Simulation summary

compound, space group, system, method, remark, result
NiInLi2F8, #65, -, HSE06, -, longest Ni–neighbour distance in the first coordination sphere 1.936 Å
Ni6PdFe5, #65, -4.5% strain applied along the [100] axis, PBEsol, -, longest Ni–neighbour distance in the first coordination sphere 2.650 Å; avg. transverse strain εT 1.917 %
Ni3Rh2, #71, (001) plane strained biaxially by -1.5%, PBEsol, -, longest Ni–neighbour distance in the first coordination sphere 2.639 Å; out-of-plane strain normal to (001) 1.602 %
HgZn5Ni8Ge2, #65, (001) plane strained biaxially by +2.4%, r²SCAN, -, longest Ni–neighbour distance in the first coordination sphere 3.061 Å; out-of-plane strain normal to (001) -3.333 %
δ-Ni3Nb, -, -, r²SCAN, -, longest Ni–neighbour distance in the first coordination sphere 2.688 Å
Ni3ZrGe2Si2, #6, -, r²SCAN, doubtful, longest Ni–neighbour distance in the first coordination sphere 2.949 Å
NiAl3, Pmmm, -2.4% biaxial strain in the (010) plane, r²SCAN, -, longest Ni–neighbour distance in the first coordination sphere 2.699 Å; out-of-plane strain normal to (010) 1.989 %
Ta2NiSe6, #12, at 1.5 GPa, r2SCAN+rVV10, -, longest Ni–neighbour distance in the first coordination sphere 2.323 Å; relative change in volume ΔV/V0 -3.781 %
NiZr2GeSi, #12, (001) plane strained biaxially by +2.4%, r²SCAN, -, longest Ni–neighbour distance in the first coordination sphere 2.465 Å; out-of-plane strain normal to (001) -1.979 %
Al2NiCo3, #8, (100) plane strained biaxially by -0.8%, r²SCAN, -, longest Ni–neighbour distance in the first coordination sphere 2.647 Å; out-of-plane strain normal to (100) 1.240 %
PtGe3Ni2Si3, #38, -, r²SCAN, -, longest Ni–neighbour distance in the first coordination sphere 2.780 Å
RuNiCu, Imm2, -, r²SCAN, -, longest Ni–neighbour distance in the first coordination sphere 2.624 Å